DFT results

[LDA on r2SCAN+rVV10 geometries] isolated slab with 6 metal-atom layers built from bulk P42/nmc ZrO2 in the (101) orientation, 1 Nb replacing Zr plus 1 N replacing O per 45 Å² cell, dopants in the surface cation layer, no adsorbates, indices w.r.t. the 3.6 × 3.6 × 5.2 Å cell (remark: the same calculation in r2SCAN+rVV10 missed its lab check): E_seg relative to the middle of the film (negative means favorable) = -0.275 eV per Nb
[r2SCAN on r2SCAN+rVV10 geometries] vacuum-separated HfO2 (001) slab containing 6 cation planes and constructed from the non-centrosymmetric orthorhombic structure (space group Pca2_1), polar axis along c, 1×2 supercell, positive face with 2 added OH⁻ and negative face with 2 added H⁺, 1 substitutional Nb on Hf and 1 substitutional N on O per 52 Å² cell, dopants in the outermost cation plane on the negative side (remark: the same calculation in r2SCAN+rVV10 missed its lab check): E_seg relative to the middle of the film (negative means favorable) = -1.393 eV per Nb